Within SevenNet-l3i5 (machine-learned potential), the (110) surface of ThNiSi (I41md) (5.7 Å film) is found to have a surface energy γ of 1.4 J m⁻².
The (10-10) surface of SrZnO2 (P3121) (16.3 Å film) was studied in HSE06 hybrid DFT, where its surface energy γ equals 1.0 J m⁻².
The (11-20) surface of KAsF6 (R-3m) (3.7 Å film) was studied in HSE06 hybrid DFT, where its surface energy γ equals 0.1 J m⁻².
Within DFT-LDA, the (100) surface of Cd2HgS2Se (Cmc21) (18.9 Å film) (remark: doubtful: it includes the strain energy of another functional's geometry) is found to have a surface energy γ of 0.5 J m⁻².
the Ti3Pt2PdZn2Al(0 1 0) surface (Amm2) (6.4 Å slab) was studied in HISS (remark: doubtful: it includes the strain energy of another functional's geometry), where its surface energy γ equals 2.3 J m⁻².
Within DFT (PBEsol), the Ruddlesden-Popper strontium orthotitanate(0 0 1) surface (6.3 Å slab) is found to have a surface energy γ of 0.7 J m⁻².
Within r2SCAN+rVV10, a (1 0 0) slab of beryllium zinc sulfide BeZn3S4 (I-42m) (13.1 Å slab) is found to have a surface energy γ of 1.6 J m⁻².
A (0 0 1) slab of Au2SnBi intermetallic (Pmmn) (7.8 Å slab) was studied in HSE06 hybrid DFT (remark: doubtful: it includes the strain energy of another functional's geometry), where its surface energy γ equals 0.4 J m⁻².
A (0 0 1) slab of iron aluminum silicide Fe8Al2Si (C2/m) (5.3 Å slab) was studied in r2SCAN meta-GGA (remark: doubtful: it includes the strain energy of another functional's geometry), where its surface energy γ equals 2.2 J m⁻².
Within r2SCAN meta-GGA, a (1 1 0) slab of AgAl3 intermetallic (P4/nmm) (10.2 Å slab) is found to have a surface energy γ of 1.0 J m⁻².
The (001) surface of ScAsSe (Pnma) (9.0 Å film) was studied in PET-OMAD-S (machine-learned potential), where its surface energy γ equals 0.8 J m⁻².
Within HSE06 hybrid DFT, the ordered Cd0.8Zn0.2Se(11-20) surface (R3m) (4.2 Å slab) is found to have a surface energy γ of 0.2 J m⁻².
Within WC, a (1 0 0) slab of scandium titanium nitride Sc4TiN4 (I4/m) (7.0 Å slab) (remark: doubtful: it includes the strain energy of another functional's geometry) is found to have a surface energy γ of 2.1 J m⁻².
In experiments on Pd (fcc, Fm-3m), the mean surface energy is 2.1 J/m². The (0001) surface of Pd (R-3m) (20.4 Å film) was studied in r2SCAN meta-GGA, where its surface energy γ equals 1.5 J m⁻².
Within PBEsol+D3(BJ), a (1 1 0) slab of Mg3Zn2Sn intermetallic (P4/mmm) (11.7 Å slab) (remark: doubtful: it includes the strain energy of another functional's geometry) is found to have a surface energy γ of 1.1 J m⁻².
Within DFT (PBEsol), a (11-20) slab of yttrium copper selenide YCuSe2 (P3m1) (6.1 Å slab) is found to have a surface energy γ of 0.7 J m⁻².